{"formula": "Tl2AlF5", "sg": "P4/mmm", "xc": "DD-RSH-CAM with spin-orbit coupling", "theoretical electronic band gap [eV]": 6.58}
{"formula": "(010)-oriented ZrGaGe2 surface", "sg": "Cmcm", "case": "slab: large", "xc": "the study of adsorption in BEEF-vdW (on RPBE's structures)", "σ_BEEF-vdW(ΔE_ads(H)) [eV]": 0.08, "Bayesian error estimate for the OH adsorption energy (BEEF-vdW) [eV]": 0.15, "BEEF-vdW ensemble uncertainty in the adsorption energy difference between H and OH [eV]": 0.09}
{"formula": "Ba12Sr5ZnU6O36", "sg": "P-1", "case": "non-spin-polarized", "xc": "HSE06 hybrid DFT", "theoretical electronic band gap [eV]": 4.12}
{"formula": "LiSbTe2", "sg": "R-3m", "xc": "r²SCANh", "theoretical E_g (direct) [eV]": 1.38, "bandgap calculated with spin–orbit coupling (SOC) [eV]": 1.01, "ρ [g/cm³]": 5.59, "decomposition energy (negative if stable) [meV/atom]": 30}
{"formula": "LaFe4P2", "sg": "P4_2/mnm", "xc": "r2SCAN meta-GGA", "formation energy [eV per atom]": -0.56}
{"formula": "(112)-oriented scheelite-type BaMoO4 surface", "sg": "I4_1/a", "xc": "r2SCAN meta-GGA", "specific surface energy [J/m²]": 0.50}
{"formula": "NaTi5O4", "sg": "P63/mmc", "xc": "r²SCAN+rVV10", "remark": "the magnetic order is undecided", "net spin moment [μB/atom]": 0.10}
{"formula": "AgInZrF8", "sg": "C2/c", "xc": "HSE06 hybrid DFT", "net spin moment [μB/atom]": 0.00}
{"formula": "K15Sc7Ir8O30", "sg": "C2/m", "xc": "HSE06 hybrid DFT", "atomic volume [Å³/atom]": 13.1}
{"formula": "SrLaAlGeO6", "sg": "P4_2/mmc", "xc": "HSE06 hybrid DFT", "theoretical E_g (direct) [eV]": 5.18, "bandgap calculated with spin–orbit coupling (SOC) [eV]": 5.17}
{"formula": "(010)-oriented Na2BeSiSe4 surface", "sg": "Pc", "xc": "r2SCAN meta-GGA", "specific surface energy [J/m²]": 0.21}
{"formula": "ScAl3C3", "sg": "Pnma", "xc": "HSE06 hybrid DFT", "theoretical E_g (direct) [eV]": 1.00}
{"formula": "ordered InSb0.75As0.25", "sg": "P-43m", "xc": "HSE06 hybrid DFT", "theoretical E_g (direct) [eV]": 0.23, "bandgap calculated with spin–orbit coupling (SOC) [eV]": 0.00}
{"formula": "LuAu3O6", "sg": "P-3m1", "xc": "r2SCAN meta-GGA", "net spin moment [μB/atom]": 0.00}
{"formula": "CuPdTe", "sg": "P4/nmm", "xc": "DFT (PBEsol)", "theoretical electronic band gap [eV]": 0.00}
{"formula": "Li3YPt2In2", "sg": "R-3m", "xc": "r2SCAN meta-GGA", "net spin moment [μB/atom]": 0.00}
{"formula": "SbF5", "sg": "C2/c", "xc": "r²SCAN+rVV10", "ρ [g/cm³]": 4.49, "decomposition energy (negative if stable) [meV/atom]": -284, "cohesive energy of the solid [eV per atom]": 3.64}
{"formula": "wolframite-type GaTaO4", "sg": "P2/c", "case": "neutral tantalum vacancy, tantalum-rich environment", "xc": "r2SCAN meta-GGA", "defect formation energy [eV]": 15.38}
{"formula": "(201)-oriented Zr2Co2In surface", "sg": "P4/mbm", "xc": "RPBE", "RPBE molecular adsorption energy of N2 [eV]": -0.83}
{"formula": "CuZn2ScO4", "sg": "P-3m1", "xc": "r2SCAN meta-GGA", "formation energy [eV per atom]": -2.11}
{"formula": "Zn3BeTe4", "sg": "I-42m", "xc": "r²SCAN+rVV10", "ρ [g/cm³]": 5.59, "cohesive energy of the solid [eV per atom]": 2.88}
{"formula": "(10-11)-oriented AlHf3N2 surface", "sg": "P6_3/mmc", "xc": "r2SCAN meta-GGA", "specific surface energy [J/m²]": 2.00}
{"formula": "MnP-type RhGe", "xc": "r2SCAN meta-GGA", "G [GPa]": 64, "Young's modulus [GPa]": 170}
{"formula": "La5Al3Ti3O18", "sg": "P-1", "xc": "HSE06 hybrid DFT", "theoretical electronic band gap [eV]": 4.76}